DFT results

Calculations on a neutral Ba vacancy (site 1 of 2) in Ba3Ti2MnO9 in P-3m1 (45-atom cell) with PBEsol yield a largest local spin magnetic moment μ_spin of 2.131 μ_B. With PBEsol, we obtain for monoclinic BaCoTe2O8(100) in C2/m (thickness t = 8.5 Å) a largest local spin magnetic moment μ_spin of 1.788 μ_B. With PBEsol, we obtain for rhombohedral ZnSi34C35 in R3 (remark: doubtful: the moment doesn't fit the electron count, so bands are partly filled on this k-mesh) a largest local spin magnetic moment μ_spin of 0.068 μ_B. With optB88-vdW, we obtain for monoclinic TiCu3O4 in P2/m (remark: doubtful: the moment doesn't fit the electron count, so bands are partly filled on this k-mesh) a largest local spin magnetic moment μ_spin of 0.482 μ_B. Calculations on Cs2Mn3Se4 in Ibam with optB86b-vdW (remark: not the ground state) yield a largest local spin magnetic moment μ_spin of 4.285 μ_B. Calculations on a freestanding sheet of monoclinic PbMnBr4 in P2/m (layer number N = 1) with HSE06+D3 yield a largest local spin magnetic moment μ_spin of 4.582 μ_B. With LDA, we obtain for a freestanding sheet of monoclinic MnIrCl6 in C2 (layer number N = 1) a largest local spin magnetic moment μ_spin of 3.655 μ_B. Calculations on monoclinic Ac2MnNiO6 in C2/m with r²SCAN yield a largest local spin magnetic moment μ_spin of 2.791 μ_B. Calculations on a neutral In vacancy (site 2 of 3) in ScIn3S6 in P21/m (40-atom cell) with r²SCAN yield a largest local spin magnetic moment μ_spin of 0.367 μ_B. With HSE06+D3(BJ), we obtain for MgV2Cl6 in C2/m (remark: not the ground state) a largest local spin magnetic moment μ_spin of 2.640 μ_B. Calculations on a freestanding sheet of monoclinic VPtSSe3 in Cm (layer number N = 1) with HSE06+D3(BJ) yield a largest local spin magnetic moment μ_spin of 1.298 μ_B. With AM05, we obtain for Hg substituting for In in delafossite AgInO2 in R-3m (1 in 7) a largest local spin magnetic moment μ_spin of 0.062 μ_B.